We ran r2SCAN on a $\mathrm{Sn_{P}}$ center in BaSiP$_2$O$_8$ (No. 12) (on 1 of 8 sublattice sites) and found that its calculated max. energy gap near E$_F$ is 4.170 eV and its calculated highest occupied to lowest unoccupied eigenvalue gap is 0.309 eV. We ran PET-MAD-S 1.6 (machine-learned potential) on ordered Zn$_{0.4}$Cd$_{0.6}$S$_{0.2}$Te$_{0.8}$ (No. 1) and found that its volume per atom is 30.3 Å3/atom. When a $\mathrm{Sb_{Mo}}$ center (8-fold site) in a sheet of MoSTe (on 1 of 12 sublattice sites) is calculated with r2SCAN+rVV10, the total spin moment m$_s$ of the cell is 1 Bohr magnetons and the largest local spin magnetic moment μ$_{spin}$ is 0.226 Bohr magnetons. We ran r2SCAN on a $\mathrm{Cr_{Ge}}$ center in D03 Fe$_3$Ge (on 1 of 8 sublattice sites) (remark: doubtful) and found that its unit-cell parameter a is 5.753 Å, its average distance from the dopant site to its 8 nearest neighbors is 2.466 Å and its ΔV$_{atom}$/V$_{atom}$ is 0.042 %. When the (10-10) facet of Sc$_2$Zr$_3$N$_4$ (No. 164) (5.6 Å thick film) is calculated with HISS, the calculated band gap is 0.00 eV. When a $\mathrm{Na_{Sr}}$ center in infinite-layer SrCuO$_2$ (No. 123) (on 1 of 8 sublattice sites) is calculated with PBEsol (remark: doubtful), the ΔE$_{sub}$ is 3.81 eV. When orthorhombic WP is calculated with HSE06 (remark: doubtful: it includes the strain energy of another functional's geometry), the heat of formation is -0.41 eV atom⁻¹. We ran PBEsol on cubic Rb2TiF6 (Fm-3m) and found that its unit-cell parameter a is 8.594 Å. We ran HSE06 on a $\mathrm{At_{Sr}}$ (q = 0) center in Sr$_2$PAt (No. 166) (28-atom supercell) and found that its total spin moment m$_s$ of the cell is 1 Bohr magnetons and its largest local spin magnetic moment μ$_{spin}$ is 0.209 Bohr magnetons. We ran optB86b-vdW on the (10-10) facet of ScHfP$_2$ (No. 166) (6.4 Å thick film) (remark: doubtful: it includes the strain energy of another functional's geometry) and found that its γ$_{surf}$ is 2.29 J m⁻². When the (100) surface of Sc5SiTe4 (I4/m) (9.1 Å film) is calculated with r2SCAN+D3(BJ)-ATM (remark: doubtful: it includes the strain energy of another functional's geometry), the γ$_{surf}$ is 1.01 J m⁻². We ran PBEsol on a $\mathrm{V_{F}}$ (q = 0) center (7-fold site) in SrAg$_6$F$_8$ (No. 148) (30-atom supercell) and found that its mean outward NN displacement Δr around the defect is -0.255 Å and its maximum host-atom displacement Δr$_{max}$ is 0.480 Å. We ran HSE06 on the (100) facet of Ga$_3$PAs$_2$ (No. 5) (5.9 Å thick film) and found that its calculated band gap is 0.87 eV. We ran r2SCAN+rVV10 on a $\mathrm{V_{Pd}}$ (q = 0) center (14-fold site) in MgYPd$_5$P$_2$ (No. 123) (36-atom supercell) and found that its electronic density of states near the Fermi level (within about 0.4 eV) is 0.269 states/eV per atom. We ran LDA on the (110) facet of NbMnFeAl (No. 216) (6.2 Å thick film) (remark: doubtful: it includes the strain energy of another functional's geometry) and found that its γ$_{surf}$ is 2.77 J m⁻². We ran r2SCAN on a 2D sheet of NbCr$_2$Se$_6$ (No. 12) (2-layer) and found that its workfunction is 5.83 eV. We ran PBEsol on a $\mathrm{V_{H}}$ (q = 0) center in CeIrAlH$_2$ (No. 194) (30-atom supercell) and found that its electronic density of states near the Fermi level (within about 0.4 eV) is 1.587 states/eV per atom, its spin polarization P close to the Fermi level is 27.52 % and its largest local spin magnetic moment μ$_{spin}$ is 0.336 Bohr magnetons. When Cd substituting for Al (next to 6 Al and 6 V) in V2Al3 (P4/m) (1 in 18) is calculated with LDA (remark: doubtful: it includes the strain energy of another functional's geometry), the ΔE$_{sub}$ is 0.88 eV. We ran PET-MAD-S 1.6+D3(BJ) (machine-learned potential) on SiGe3S8 (P1) and found that its volume per atom is 24.1 Å3/atom. We ran PBEsol on Sr2CaPd4Sb3 (P-4m2) and found that its electronic density of states near the Fermi level (within about 0.4 eV) is 0.448 states/eV per atom. We ran PBEsol on PdNiSb$_4$ (No. 14) and found that its electronic density of states near the Fermi level (within about 0.4 eV) is 0.399 states/eV per atom. When the (010) surface of GeO2 (Pna21) (10.8 Å film) is calculated with r2SCAN, the EA is 5.31 eV. We ran PBEsol on the (001) facet of Hf$_2$TiC$_2$ (No. 12) (11.7 Å thick film) and found that its γ$_{surf}$ is 2.24 J m⁻². When the (100) facet of NaO$_3$ (No. 44) (9.3 Å thick film) is calculated with HSE06 (remark: doubtful: the cells may differ in a second way, such as a distortion that only some of them made, so their differences needn't come from the stated change), the electronic density of states near the Fermi level (within about 0.2 eV) is 0.407 states/eV per atom.